Calculated properties

formula, case, functional, remark, intensity-weighted band centre (harmonic) [cm^-1], harmonic wavenumber after deuteration (H → D) [cm^-1]
α-cristobalite SiO2(101) surface with 4.9 single silanol groups per nm², "band of the Si-O stretch of OH bonded to Si (2 modes per cell) at the reacting site before the step Mg-O-H* + Hf(NMe2)4 → Mg-O-Hf(NMe2)3* + HNMe2 (earlier: MgCp2 binds at O-H and loses Cp as CpH, then H2O replaces the grafted group's Cp with OH, releasing CpH), 1.6 nm² supercell", r2SCAN+rVV10, "such values missed their lab check in r2SCAN+rVV10; other bonds also changed, which the equation doesn't show", 901, 901